Q: What does PBEsol ΔSCF on r2SCAN+rVV10 geometries give for a surface O atom (bonded to H and Al, and to Si of the adsorbate; 0.2 Å below the adsorbate-free surface's top heavy atom) beside intact adsorbed SiF2 on amorphous Al2O3 surface at a coverage of 7.2 OH per nm² (surface coverage 0.90 nm⁻²) (remark: its lab check passed, but had no case like this; one small patch, and a learned potential made the glass; the surface is metastable, as it has a lower form; a bond of the surface opens)?
A: The BE(O 1s) relative to E_vac of the surface prior to adsorption (single-line experimental calibration) is 538.33 eV and the XPS chemical shift of O 1s from the substrate component is 2.29 eV.

Q: What does HSE06 ΔSCF on r2SCAN+rVV10 geometries give for a surface O atom (bonded to H and Hf, and to Hf of the adsorbate; 0.9 Å below the adsorbate-free surface's top heavy atom) beside the adsorbed product of the step O-HfCl3* + H2O → O-HfCl2(OH)* + HCl (earlier: HfCl4 binds at O-H and loses Cl as HCl) on amorphous HfO2 surface at a coverage of 6.7 OH per nm² (surface coverage 0.84 nm⁻²) (remark: its lab check passed, but had no case like this; one small patch, and a learned potential made the glass; the product may have lower forms)?
A: The BE(O 1s) relative to E_vac of the surface prior to adsorption (single-line experimental calibration) is 536.62 eV and the XPS chemical shift of O 1s from the substrate component is 2.28 eV.

Q: What does HSE06 ΔSCF on r2SCAN+rVV10 geometries give for a surface O atom (bonded to Si, and to S of the adsorbate; 2.3 Å below the adsorbate-free surface's top heavy atom) beside adsorbed atomic S on amorphous SiO2 surface at a coverage of 4.1 OH per nm² (surface coverage 0.69 nm⁻²) (remark: its lab check passed, but had no case like this; one small patch, and a learned potential made the glass; the surface is metastable, as it has a lower form; a bond of the surface opens)?
A: The BE(O 1s) relative to E_vac of the surface prior to adsorption (single-line experimental calibration) is 538.45 eV and the XPS chemical shift of O 1s from the substrate component is 0.28 eV.

Task: estimate the r2SCAN ΔSCF on r2SCAN+rVV10 geometries result for an O atom (in CO; bonded to C) of reacted Mo(CO)6 (split into C5MoO5 (on Ir and O) and CO (on Ir)) on Ir(111)-(2×2) with 0.25 ML of O in fcc sites (surface coverage 0.98 nm⁻²) (remark: its lab check passed, but had no case like this; other products may be lower).
Answer: O 1s BE (vs. E_F, one-point calibration to experiment) 530.23 eV

Q: What does r2SCAN ΔSCF give for an O atom (bonded to 3 Al at 1.78 to 1.91 Å; 3.7 Å into the amorphous Al2O3 from the electrode's outer plane) in a stack of W(110)/a-Al2O3/W(110) stack with 6.2 extra O atoms per nm² (remark: atoms' shifts narrowly missed their lab check; one small model of the interface; the stack has a lower, rebuilt form; the oxide's binding energies are probably too high)?
A: The O 1s BE (vs. E_F, calibrated to one measured line) is 531.60 eV.

Task: estimate the r2SCAN ΔSCF on r2SCAN+rVV10 geometries result for an O atom (in C4CrO4; bonded to C; one of 2 alike) of reacted Cr(CO)6 (split into C4CrO4 (on Ru) and 2 × CO (on Ru)) on clean (0001) surface of ruthenium (surface coverage 0.99 nm⁻²) (remark: its lab check passed, but had no case like this; other products may be lower; a charge-transfer final state, so the main line may lie higher).
Answer: O 1s BE (vs. E_F, one-point calibration to experiment) 531.78 eV

Q: What does HSE06 ΔSCF give for the mean line of the regular O atoms inside the amorphous SiO2 in a stack of a-Al2O3-coated a-SiO2 (remark: one small model of the interface; includes this model's interface dipole)?
A: The O 1s core-level binding energy referenced to the a-Al2O3 VBM (calibrated against one experimental line) is 529.25 eV.

Q: What does r2SCAN ΔSCF on r2SCAN+rVV10 geometries give for an O atom (bonded to C; one of 3 alike) of intact adsorbed Mo(CO)6 on clean (110) surface of tungsten (surface coverage 0.88 nm⁻²) (remark: its lab check passed, but had no case like this; at best metastable, as a reacted form is lower; a charge-transfer final state, so the main line may lie higher)?
A: The O 1s BE (vs. E_F, one-point calibration to experiment) is 532.82 eV.

Task: estimate the r2SCAN ΔSCF on r2SCAN+rVV10 geometries result for a surface O atom (bonded to O and 3 Zr; 2.4 Å below the adsorbate-free surface's top heavy atom) beside reacted XeF2 (split into Xe (on Zr) and 2 × F (on Zr)) on clean monoclinic ZrO2(-111) slab (surface coverage 0.75 nm⁻²) (remark: its lab check passed, but had no case like this; other products may be lower).
Answer: BE(O 1s) relative to E_vac of the surface prior to adsorption (single-line experimental calibration) 537.13 eV, XPS chemical shift of O 1s from the substrate component 1.98 eV, O 1s XPS shift due to initial-state effects, measured from the substrate's own peak 1.71 eV and final-state (screening) contribution to the O 1s binding energy shift from the substrate line 0.27 eV

Task: estimate the RPBE ΔSCF on r2SCAN+rVV10 geometries result for an O atom (bonded to C, and to Al of the surface) of intact adsorbed EtCOOH on bare NiAl (110) substrate (surface coverage 1.08 nm⁻²) (remark: its lab check passed, but had no case like this).
Answer: O 1s BE (vs. E_F, one-point calibration to experiment) 532.62 eV

Task: estimate the r2SCAN ΔSCF on r2SCAN+rVV10 geometries result for a surface O atom (bonded to 3 Ti, and to B of the adsorbate; 0.2 Å above the adsorbate-free surface's top heavy atom) beside intact adsorbed BCl3 on TiN(111), with a full layer of O in the places of the next N, and H on one O in three (coverage 1.08 per nm²) (remark: its lab check passed, but had no case like this; an idealized termination).
Answer: O 1s BE (vs. E_F, one-point calibration to experiment) 531.73 eV

Task: estimate the LAK ΔSCF on r2SCAN geometries result for an O atom (bonded to 2 Ti at 1.94 to 2.00 Å and 2 Hf at 2.54 to 2.56 Å; 1.9 Å into the amorphous HfO2 from the electrode's outer plane) in a stack of TiN(001)/amorphous HfO2/TiN(001) with an excess of 5.2 O atoms nm⁻² (remark: atoms' shifts narrowly missed their lab check; one small model of the interface; the stack has a lower, rebuilt form; the oxide's binding energies are probably too high).
Answer: O 1s BE (vs. E_F, calibrated to one measured line) 529.36 eV

Task: estimate the r2SCAN ΔSCF result for an O atom (bonded to 2 Si at 1.60 to 1.63 Å with an angle of 156°; 2.5 Å from the defect's centre; 4.5 Å into the amorphous SiO2 from the electrode's outer plane) at F on O's site (2.1 Å into the amorphous SiO2 from the electrode's outer plane) in a stack of amorphous HfO2/amorphous SiO2 stack sandwiched between TiN(001) electrodes with 1.7 additional oxygen atoms/nm² (remark: atoms' shifts narrowly missed their lab check; one small model of the interface; the oxide's binding energies are probably too high).
Answer: O 1s BE (vs. E_F, calibrated to one measured line) 533.23 eV

Q: What does RPBE ΔSCF on r2SCAN+rVV10 geometries give for an O atom (bonded to C and Al; one of 3 alike) of gaseous trimethoxoaluminium (Al(OMe)3) (free gas-phase molecule) (remark: its lab check passed, but lacked some of these elements)?
A: The oxygen 1s ionisation energy referred to the vacuum level and calibrated against one measured line is 537.47 eV and the shift in O 1s core ionisation energy relative to oxygen attached to 2 H in H2O gas is -2.43 eV.

Task: estimate the PBEsol ΔSCF on r2SCAN+rVV10 geometries result for an O atom (bonded to 3 Al of the surface) of adsorbed atomic O on clean (111) surface of aluminum (surface coverage 0.91 nm⁻²) (remark: its lab check passed, but had no case like this).
Answer: O 1s BE (vs. E_F, one-point calibration to experiment) 531.04 eV

Q: What does HSE06 ΔSCF on r2SCAN+rVV10 geometries give for a surface O atom (bonded to Ga and In, and to In of the adsorbate; 0.8 Å below the adsorbate-free surface's top heavy atom) beside reacted (3-dimethylaminopropyl)dimethylindium (split into C6H15InN (on O) and CH3 (on In)) on bare amorphous InGaZnO4 substrate (surface coverage 0.86 nm⁻²) (remark: its lab check passed, but had no case like this; one small patch, and a learned potential made the glass; other products may be lower)?
A: The BE(O 1s) relative to E_vac of the surface prior to adsorption (single-line experimental calibration) is 536.06 eV and the XPS chemical shift of O 1s from the substrate component is 0.01 eV.